Compound	Symmetry	Case	Functional	net spin moment [μ_B/atom]
tetragonal Co₆TaTi	P4/mmm	+4.5% biaxial strain in the (100) plane	WC	0.6